{"compound": "Sc6In2CN", "space_group": "P4/mmm, #123", "system": "shear strain of +2.25% between the [110] and [001] directions", "method": "r2SCAN", "density of states within about 0.2 eV of the Fermi level [states/eV per atom]": 0.370, "energy relative to the unstrained cell [meV/atom]": 2.582, "shear stress [GPa]": 2.006}
{"compound": "vanadium(IV) sulfide", "space_group": "Fd-3m, #227", "method": "MACE-MPA-0 (machine-learned potential)", "formation energy [eV per atom]": -0.8}
{"compound": "CaZn2O3", "space_group": "P3m1, #156", "system": "under an applied pressure of 6 GPa", "method": "PBEsol", "remark": "without LO-TO splitting", "highest zone-center phonon frequency [cm⁻¹]": 618}
{"compound": "Cr3Pd", "space_group": "Pm-3n", "method": "PBEsol", "Poisson's ratio (Hill average)": 0.381, "longitudinal speed of sound in a polycrystal [km/s]": 6.234, "transverse speed of sound in a polycrystal [km/s]": 2.736, "elastic Debye temperature [K]": 400.0}
{"compound": "TaCr5", "space_group": "Cmmm, #65", "method": "r2SCAN", "density of states within about 0.2 eV of the Fermi level [states/eV per atom]": 0.564}
{"compound": "TaRhAu", "space_group": "I4mm", "system": "-3.6% biaxial strain in the (001) plane", "method": "PBEsol", "volume [Å³ per atom]": 16}
{"compound": "KNiRhCl6", "space_group": "P-31m, #162", "method": "r2SCAN", "remark": "doubtful: it includes the strain energy of another functional's geometry", "energy relative to the P312 order [meV/atom]": 87.90}
{"compound": "Na2Hg2GeSn", "space_group": "P-6m2", "method": "BEEF-vdW", "density of states within about 0.2 eV of the Fermi level [states/eV per atom]": 0.400}
{"compound": "Ag12NiIn3", "space_group": "P4/mmm, #123", "method": "SOGGA", "density of states within about 0.4 eV of the Fermi level [states/eV per atom]": 0.352}
{"compound": "ordered Mg0.25Zn0.75Se0.5Te0.5", "space_group": "Cmmm, #65", "method": "optB88-vdW", "density of states within about 0.2 eV of the Fermi level [states/eV per atom]": 0.314}
{"compound": "TlH2N", "space_group": "P21/m, #11", "system": "biaxially strained by +0.5% in the (001) plane", "method": "rev-vdW-DF2", "hole mass (harmonic mean over directions) [m_e]": 0.856, "energy relative to the unstrained cell [meV/atom]": -0.027, "mean in-plane stress, positive in tension [GPa]": 0.150}
{"compound": "Au3Ni4", "space_group": "C2/m, #12", "method": "PBEsol", "volume [Å³ per atom]": 13}